compound  case  functional  remark  result
gaseous FeI(CO)3⁻  triplet, anion of: tricarbonyliodoiron  ωB97X-D3(BJ)  a ground state's spin is unsure  d(Fe–I) 2.561 Å; distance from central Fe to ligand C 1.825 Å; C–Fe–C interatomic angle 99 deg; smallest C–Fe–I bond angle 118 deg; maximum C–Fe–I valence angle 119 deg
gaseous FeI2(CO)3⁻  doublet, anion of: tricarbonyldiiodoiron  ωB97X-D3(BJ)  -  distance from central Fe to ligand I 2.607 Å; shortest Fe–C bond length (central atom to ligand) 1.782 Å; longest Fe–C distance from the central atom to a ligand 1.826 Å; smallest angle subtended at iron by two bonded carbon atoms 92 deg; largest carbon–iron–carbon bond angle 177 deg; smallest C–Fe–I bond angle 89 deg
gaseous FeI(CO)4  name: tetracarbonyliodoiron  ωB97X-D3(BJ)  -  d(Fe–I) 2.535 Å; shortest Fe–C bond length (central atom to ligand) 1.833 Å; longest Fe–C distance from the central atom to a ligand 1.865 Å; smallest angle subtended at iron by two bonded carbon atoms 93 deg; largest carbon–iron–carbon bond angle 169 deg; smallest C–Fe–I bond angle 85 deg
gaseous FeI(CO)4⁺  singlet, cation of: tetracarbonyliodoiron  ωB97X-D3(BJ)  -  d(Fe–I) 2.444 Å; shortest Fe–C bond length (central atom to ligand) 1.831 Å; longest Fe–C distance from the central atom to a ligand 1.895 Å; smallest angle subtended at iron by two bonded carbon atoms 93 deg; largest carbon–iron–carbon bond angle 170 deg; smallest C–Fe–I bond angle 85 deg
gaseous FeI(CO)4⁻  singlet, anion of: tetracarbonyliodoiron  ωB97X-D3(BJ)  -  d(Fe–I) 2.641 Å; shortest Fe–C bond length (central atom to ligand) 1.745 Å; longest Fe–C distance from the central atom to a ligand 1.791 Å; smallest angle subtended at iron by two bonded carbon atoms 93 deg; largest carbon–iron–carbon bond angle 120 deg; smallest C–Fe–I bond angle 87 deg